Simulation summary

| crystal | case | functional | remark | segregation energy from interstitial solution in bulk rhodium to the energetically most favourable site (negative if bound) [eV] |
|---|---|---|---|---|
| H in the symmetric tilt Σ3(111)/[1-10] GB of fcc Rh | 0.75 nm² per solute atom | DFT-PBEsol | the same calculation in r2SCAN missed its lab check | 0.01 |